Crystal & System & Method & Stretched Al-Cl bond length in the TS geometry (bond breaking) [Å] & Magnitude of the imaginary frequency at the transition state in the rigid-slab approximation [cm-1] & q$_{Bader}$(ads) at the TS [e] & Change in forward activation energy on including zero-point energy [eV] \\
\hline
cleavage of chlorine from surface-bound Al(CH$_3$)ClI, with Al(CH$_3$)I and Cl both staying adsorbed, on θ-CuAl$_2$(001) terminated by aluminum & - & rev-vdW-DF2 & 3.24 & 77 & -1.28 & -0.02 \\
decomposition of adsorbed Al(Me-amd)Cl to adsorbed Al(Me-amd) and adsorbed Cl on CoAl(110) terminated by both Al and Co & Me-amd: N,N'-dimethylacetamidinate & rev-vdW-DF2 & 2.60 & 65 & 0.43 & -0.01 \\
the reaction Al(Me-amd)Cl2* → Al(Me-amd)Cl* + Cl* on Al/Ir-terminated IrAl(110) & Me-amd: N,N'-dimethylacetamidinate & rev-vdW-DF2 & 3.14 & 59 & -0.09 & -0.04 \\